DFT results

HSE06+D3(BJ) gives tetragonal Bi3 O2 Se3 (space group No. 139) a theoretical smallest direct gap of 0.906 eV.
PBE0 gives rhombohedral As1 Br6 In1 Rb2 (space group No. 148) a theoretical smallest direct gap of 1.767 eV.
HSE06+D3 predicts that thiourea (thiocarbamide) phase VI (external pressure of 1 GPa) has a theoretical smallest direct gap of 4.555 eV and a hole mass (harmonic mean over directions) of 1.879 m_e.
DFT-HSE06 gives orthorhombic Pb1 S2 Sn1 (space group No. 38) ((001) biaxial strain, ε = +2%) (remark: doubtful: the k-points may have missed a band edge, or a crossing of bands) a theoretical smallest direct gap of 1.717 eV.